Calculated properties

When cubic ZrIrCuIn (F-43m) is calculated with MACE-MPA-0 (machine-learned potential), the formation energy from the elements is -0.4 eV/atom.

We ran optB88-vdW on hexagonal Mg5Pd (P-62m) and found that its formation energy from the elements is -0.2 eV/atom.

When orthorhombic Sr3Al2SnGe (Imm2) is calculated with BLYP, the formation energy from the elements is -0.7 eV/atom.

When tetragonal Ti2AlCu (P4/mmm) is calculated with r2SCAN (remark: doubtful: a missing or small moment may come from starting with too little spin, or none), the formation energy from the elements is -0.3 eV/atom.

We ran rVV10 on Hf2PS2 (R-3m) and found that its formation energy from the elements is -1.5 eV/atom.

We ran MS-PBEl on PdNi2InSb (P3m1) and found that its formation energy from the elements is -0.3 eV/atom.

When Mo3ZrSe8 (P-3m1) is calculated with SOGGA (remark: doubtful: it includes the strain energy of another functional's geometry), the formation energy from the elements is -0.6 eV/atom.

When hexagonal HgZnSSe (P6_3mc) is calculated with WC (remark: doubtful: it includes the strain energy of another functional's geometry), the formation energy from the elements is -0.4 eV/atom.